First-principles data

At the r2SCAN+rVV10 level, the reaction NH3 → NH2* + H* (dissociative adsorption) on bare Ru(0001) facet (periodic surface cell, 1.01 nm²) (remark: not checked against measurements) shows a pre-reaction adsorption energy, negative when bound of -1.29 eV and an energy change on going from the separated reactants to the product of -1.50 eV.
According to B2GP-PLYP-D3(BJ)//ωB97X-D3(BJ), dissociative electron attachment to gas-phase CoBr2 yielding Br⁻ and CoBr (remark: not checked against measurements; spin-contaminated; an electronic state is unsure) has a thermochemical threshold at 0 K of 0.81 eV.
According to a mean-field microkinetic model on rev-vdW-DF2 (worse than guessing on published processes), thermal ALD of PtSi on Si-terminated PtSi(011) (axes b < a < c) from Pt(CH3)3Cp, then SiCl4, then H2 (doses: 10 Pa for 2 s then 100 Pa for 10 s then 100 Pa for 10 s, with 5 s purges) (remark: this model missed its lab check; the model has no sink for the precursor's carbon, so any that stays limits growth; saturation is unsure, as dense layers rebuild the surface; no growth of PtSi, with solid C favoured; that may be false, as this functional puts deposition too far uphill; not yet steady) has a net Pt atom uptake per ALD cycle at 100 °C of 0.00 atoms/nm² and a net Si atom uptake per ALD cycle at 100 °C of 0.00 atoms/nm².
According to HSE06 at r2SCAN's lattice, a C interstitial in α-quartz SiO2 (#154) (charge -1, C1 symmetry, local vibrational mode: the highest of 2, mainly a stretch of O-C) (remark: its lab check passed, but had no case like this) has a wave number within the harmonic approximation of 1362 cm⁻¹.
At the ωB97M-V without VV10//ωB97X-D3(BJ) level, gaseous SnCl3(NEt2) (name: trichloro(diethylamido)tin) shows a permanent dipole moment (PDM) of 3.36 D.
At the LAK on r2SCAN geometries level, an O atom (bonded to 3 Ga; 3.64 Å from the defect) at interstitial H (charge -1; as a hydroxyl; nearest metals Ga at 2.3 Å, In at 2.8 Å, In at 2.9 Å, In at 3.2 Å and In at 3.3 Å) in amorphous InGaZnO4 (remark: such values missed their lab check; a learned potential made the glass; it may ionize in a larger cell; metals trap two of the electrons, and in HSE06 such forms are almost never as stable as charge +1) shows a C_Q(¹⁷O) of 3.60 MHz.
According to RPBE//rev-vdW-DF2, the (211) surface plane of CuAl2 (#140) (outer planes as cut: Al/Al/Al/Cu at depths of 0.0/0.1/0.4/0.7 Å, axes: 6.0 × 6.0 × 4.9 Å) (remark: not checked against measurements) has a surface energy σ (at mid-range chemical potentials) of 1.1 J/m2.
At the HSE06 level, a Ge–vacancy defect pair (Ge_Al–v_Al) in alpha-Al2O3 (#167) (charge 0, spin 1, about C1 symmetry, nucleus: O with 4 Al at 1.86 to 2.04 Å, 2.3 Å from the atom with the most spin, mean of 2 alike) (remark: the ground state is unsure) shows a ¹⁷O HFC principal value A_ii (lowest in magnitude) of -4.38 MHz, an intermediate-magnitude principal value of the ¹⁷O hyperfine tensor of -4.47 MHz, a ¹⁷O A-tensor eigenvalue of largest magnitude of -38.3 MHz and a core correction A_1c to the ¹⁷O Fermi-contact hyperfine coupling of 9.20 MHz.
At the r2SCAN-D4//ωB97X-D3(BJ) level, the gas-phase dissociation SiF3(NHtBu) → SiF2(NHtBu) + F (remark: not checked against measurements) shows a ΔE_diss(0 K) of 6.85 eV.
At the CCSD(T)//ωB97X-D3(BJ) level, the gas-phase silylation Ta(CH3)3Cl2 + SiH4 → Ta(SiH3)(CH3)2Cl2 + CH4 (remark: not checked against measurements; its basis overbinds saddles with such heavy atoms, so the barrier is probably too low) shows an enthalpic barrier at 298 K from infinitely separated reactants along the singlet reaction path of 115.9 kJ mol⁻¹.
At the r2SCAN molecular dynamics level, one impact of a neutral 25 eV H atom on clean (111)-oriented copper surface (at normal incidence, aiming point 0.1 Å from the highest Cu atom, line of incidence 0.10 Å from surface Cu and 1.36 Å from Cu at a depth of 2.1 Å, substrate at 0 K, depths relative to the highest substrate atom, positive into the substrate) (remark: the pseudopotentials make the closest collision's repulsion too high; one trajectory, not a mean; leaves out the loss to the electrons, which may be larger) shows a r(projectile–nearest atom) at t = 0.1 fs of 2.81 Å, a r(projectile–nearest atom) at t = 1 fs of 2.18 Å, a r(projectile–nearest atom) at t = 1.9 fs of 1.55 Å, a r(projectile–nearest atom) at t = 2.8 fs of 0.93 Å, a r(projectile–nearest atom) at t = 3.4 fs of 0.68 Å and a r(projectile–nearest atom) at t = 4.4 fs of 1.10 Å.
According to ωB97M-V//ωB97X-D3(BJ), the gas-phase ion-pair formation e⁻ + HfCl2(NMe2)2 → HfCl2(NMe2)⁺ + NMe2⁻ + e⁻ (remark: not checked against measurements) has a thermochemical threshold at 0 K of 10.49 eV.
At the r2SCAN level, C substituting for N in wurtzite AlN (#186) (q = -1) shows an average partial charge from Bader analysis of 4 aluminum atoms 1.9 Å away from the defect center of 2.37 e, a Bader charge on a single Al atom at 3.0 Å from the defect centre of 2.40 e and an average partial charge from Bader analysis of 10 nitrogen atoms 3.1 Å away from the defect center of -2.40 e.
At the RPBE//rev-vdW-DF2 level, SiH2 on a tetragonal MoSi2(110) surface terminated by both Mo and Si atoms (remark: the same calculation in rev-vdW-DF2 missed its lab check) shows a formation energy relative to SiH4(g) and H2(g) of -0.60 eV.
At the ωB97M-V//ωB97X-D3(BJ) level, gaseous Ti(CH2SiMe3)Cl3 (name: trichloro(trimethylsilylmethyl)titanium) (remark: the ion is at best metastable) shows an E(cation, optimized) − E(cation, neutral geometry) of -0.74 eV.
According to r2SCAN ΔSCF, a vacancy of N in β-Si3N4 (P63/m) (charge -1, on the N site with 3 Si at 1.73 to 1.74 Å, atom: Si with 3 N at 1.73 to 1.80 Å, 1.7 Å from the defect) (remark: such values missed their lab check; the frozen core may make Si's shifts 10 to 20% too large) has a ΔE_B(Si 2p) relative to the perfect crystal of -1.88 eV, an initial-state Si 2p binding-energy shift with respect to the pristine crystal of -1.35 eV and a final-state term of the Si 2p CLS (referenced to the defect-free bulk) of -0.53 eV.